Calculated properties

When W$_2$Nb$_2$SeTe$_7$ [#156] is calculated with HSE06 hybrid DFT, the density of states within about 0.4 eV of the Fermi level is 0.382 states/eV per atom.
When intermetallic HfPt$_5$Pb$_2$ [#139] is calculated with DFT (PBEsol), the density of states within about 0.4 eV of the Fermi level is 0.470 states/eV per atom, the shear modulus (Hill average) is 36.91 GPa, the Young's modulus (Hill average) is 103.3 GPa, the highest zone-centre vibration of the computed cell is 193.9 cm⁻¹, the Poisson's ratio (Hill average) is 0.400 and the longitudinal speed of sound in a polycrystal is 3.496 km/s.
When intermetallic IrPt$_3$Ni$_3$ [#148] is calculated with r2SCAN+rVV10, the density of states within about 0.4 eV of the Fermi level is 1.143 states/eV per atom, the spin polarisation near the Fermi level is -34.32 % and the largest spin moment on one atom is 0.922 μB.
When a neutral V$_\text{Cu}$ center in intermetallic NbCuAl$_2$ [#123] (32-atom cell) is calculated with DFT (PBEsol), the density of states within about 0.4 eV of the Fermi level is 0.308 states/eV per atom.